{"formula": "Si(110) with an on-top H monolayer (one per top Si) plus an additional 2.4 HCl per nm²", "case": "recoil ejection of H from the surface, kick along the outward normal to the H atom, which has 1 H-Si bond to the surface and is outermost, 1.25 nm² cell at 0 K, one trajectory after a recoil of 4.033 eV", "xc": "r2SCAN molecular dynamics", "maximum restoring force on the H atom [eV/Å]": 2.99, "height of the H atom above its initial position when the force peaks [Å]": 0.62, "polar angle of the outgoing velocity as the H comes free [degrees]": 36, "lateral KE of the ejected H as it comes clear [eV]": 0.10, "kinetic energy in the slab upon escape of the hydrogen atom [eV]": 0.07, "greatest atomic displacement in the substrate at the instant the recoiling H escapes [Å]": 0.11}